Simulation summary

Formula	Symmetry	Theory	Remark	ΔE_mix vs. Cm Sr₂Ni₂SnSi₃ and Cm Sr₂Ni₂SnGe₃ [meV per atom]
ordered SrNiSn₀.₅Si₀.₂₅Ge₁.₂₅	Cm	HSEsol	doubtful: it includes the strain energy of another functional's geometry	6.289
ordered SrNiSn₀.₅Si₀.₇₅Ge₀.₇₅	Cm	HSEsol	doubtful: it includes the strain energy of another functional's geometry	-1.544